formula & case & theory & remark & result \\
\hline
Si(100)-(2×1) surface with every surface dimer terminated by one F per atom & etch step (*Ge)2SiF2 + HF(g) → (*Ge)SiF3 + *GeH (HF breaking the Si-Ge back bond; once the site has reacted with 1 F2; Ge in place of three of the site's Si neighbours), surface area of 1.18 nm² per cell & RPBE//r²SCAN+rVV10 & not checked against measurements & adsorption energy before reaction (negative if bound) 0.08 eV; reaction energy (from the separated reactants to the product) -0.57 eV \\
a-SiO$_2$ (4.1 F/nm²) & etch step (*O)SiF3 + ClF3(g) → *OClF2 + SiF4(g) (ClF3 breaking the last Si-O back bond; once the site has reacted with 1 HF), Si center with bond distances of 1.56, 1.57 and 1.57 Å to F and 1.61 Å to O before reaction, 1.61 Å bond cleaved, 1.45 nm² simulation cell & rev-vdW-DF2//r²SCAN+rVV10 & not checked against measurements; one patch of a glass that a learned potential made; one site of one small amorphous model; the surface is metastable, as it has a lower form & adsorption energy before reaction (negative if bound) -0.18 eV; reaction energy (from the separated reactants to the separated products, at the best site found) -0.65 eV \\